Computed values

formula; space group; method; theoretical bandgap energy [eV]
manganese tungsten nitride Mn3WN4; No. 31; r2SCAN; 1.52
LaCoInO5; P21/c; r2SCAN+U; 1.56